{"compound": "RuTe2", "space_group": "Pa-3, No. 205", "system": "substitutional Bi on the Ru site, 1/8 substitution", "method": "PET-OMat-S (machine-learned potential)", "substitution energy [eV]": 2.24}